At the PBEsol on HSE06 geometries level, the Mo_{Al} defect in AlN (charge -1, spin 2, about C1 symmetry, nucleus: Mo with 4 N at 2.11 to 2.18 Å, part of the defect and with the most spin) (remark: transition-metal guests' couplings missed their lab check; the orbital term is left out, and may be large) shows a ⁹⁵Mo Fermi contact coupling of 32.8 MHz and an anisotropic ⁹⁵Mo hyperfine constant b (A∥ = a + 2b) of 8.28 MHz.
According to DD-PBE0 on HSE06 geometries, the Mo_{Ti} defect in tetragonal SrTiO₃ (charge +1, spin 1/2, about C1 symmetry, nucleus: Mo with 6 O at 1.86 to 2.02 Å, part of the defect and with the most spin) (remark: transition-metal guests' couplings missed their lab check; some of the distortion may be the host's own; the orbital term is left out, and may be large) has a ⁹⁵Mo Fermi contact coupling of 80.2 MHz and an anisotropic ⁹⁵Mo hyperfine constant b (A∥ = a + 2b) of 30.1 MHz.
According to DD-PBE0 on HSE06 geometries, a Fᵢ-Mo_{In} pair in bixbyite In₂O₃ (charge 0, spin 1, on the In site with 6 O at a mean 2.19 Å, about C1 symmetry, nucleus: Mo with 6 O at 1.96 to 2.17 Å and 1 F at 2.07 Å, part of the defect and with the most spin) (remark: transition-metal guests' couplings missed their lab check; the orbital term is left out, and may be large) has a ⁹⁵Mo Fermi contact coupling of 91.7 MHz and an anisotropic ⁹⁵Mo hyperfine constant b (A∥ = a + 2b) of -11.2 MHz.